Simulation summary

Compound; Symmetry; System; Method; Work function [eV]
In2Sc6O(111) slab; Fm-3m; O-terminated, with Sc3In beneath; DFT (r2SCAN); 3.8